DFT results

Compound  Space group  Case  Theory  Remark  Result
GaN(0001)–Al2O3 interface structure  -  N atom (bonded to 4 Ga at 1.94 to 1.97 Å; 1.5 Å into the GaN from the interface at the Ga face (0001) of GaN) in a stack  PBEsol ΔSCF on HSE06 geometries  atoms' shifts narrowly missed their lab check; one small model of the interface; the glass has partly ordered  N 1s chemical shift from the average binding energy in the bulk-like region of the GaN 0.02 eV; N 1s BE shift due to initial-state effects, relative to the average BE inside the GaN -0.03 eV; screening contribution to the N 1s binding energy shift relative to the average in the GaN interior 0.05 eV
gaseous GeI3  -  name: triiodogermyl radical  ωB97M-V//ωB97X-D3(BJ)  not checked against measurements; probably a little low, as the bonds to iodine come out too short  electron affinity (vertical) 3.00 eV; E(neutral) − E(anion) at the anion's equilibrium geometry 4.08 eV
pristine surface of amorphous InGaZnO4  -  surface In atom (bonded to 3 O, and to C of the adsorbate; 0.5 Å below the adsorbate-free surface's top heavy atom) beside reacted ZnEt2 (split into C2H5Zn (on O) and C2H5 (on In)), adsorbate coverage of 0.86 per nm²  r2SCAN on r2SCAN+rVV10 geometries  one small patch, and a learned potential made the glass; other products may be lower  ground-state Bader charge of In 1.61 e; q_Bader(In) with the core hole (hole charge included) 2.01 e
aluminum- and tantalum-doped TiO2 anatase (1 Al and 1 Ta in place of titanium in 8 formula units)  -  lowest-energy config. found, stress = 0, SG P-42m  r2SCAN+rVV10  not checked against measurements  lattice constant along the shortest axis 3.769 Å; length of the intermediate cell axis 3.769 Å; length of the longest cell axis 9.559 Å; Vf.u. 33.94 Å^3; maximum atomic displacement from ideal positions 0.05 Å
HF-mediated Ge–Si bond scission in the SiGe model cluster GeH(OH)2-SiH3 in water  -  extra explicit waters: 3, etchant: 1 M, mechanism: associative  ωB97M-V/SMD//B3LYP-D4  this method missed its lab check  Gibbs energy change ΔG for forming the prereaction complex from the separated reactants at 25 °C 17.4 kJ mol⁻¹; G_rel of the 1st intermediate (adduct, T = 25 °C, referenced to separated reactants) 57.4 kJ mol⁻¹; relative free energy of TS2 at 25 °C (Ge-Si cleavage, separated reactants taken as zero) 157.0 kJ mol⁻¹; ΔG(separated reactants → Int2) at 25 °C, with the bond cleaved and a new substituent on the central atom 151.2 kJ mol⁻¹; Gibbs free energy of the product complex relative to the separated reactants at 25 °C -18.9 kJ mol⁻¹
the reactant complex of the gas-phase protolysis TiF4 + CH3CH(CH3)OH → Ti(CH3CH(CH3)O)F3 + HF  -  singlet  PBE0-D3(BJ)//ωB97X-D3(BJ)  not checked against measurements  enthalpy relative to the separated reactants at 298 K -59.6 kJ mol⁻¹
the gas-phase reaction ZrCl4(thf) → ZrCl4 + THF  -  thf: tetrahydrofuran  a collision-limit estimate on PBE0-D3(BJ)  not checked against measurements  upper-limit estimate of log10(k∞ / s⁻¹) at T = 200 °C 8.9; upper-limit estimate of log10(k∞ / s⁻¹) at T = 300 °C 10.5; upper-limit estimate of log10(k∞ / s⁻¹) at T = 400 °C 11.6
TiAlN2  I4_1/amd  F bound to the Al vacancy  r2SCAN  not checked against measurements; the lone vacancy reconstructs, with one Ti atom moved from its own site to a site of Al  log₁₀ cv for 50% F trapping at 100 °C (cv in vacancies per host atom) -18.3; log₁₀ cv for 50% F trapping at 400 °C (cv in vacancies per host atom) -10.2; log₁₀ cv for 50% F trapping at 800 °C (cv in vacancies per host atom) -6.4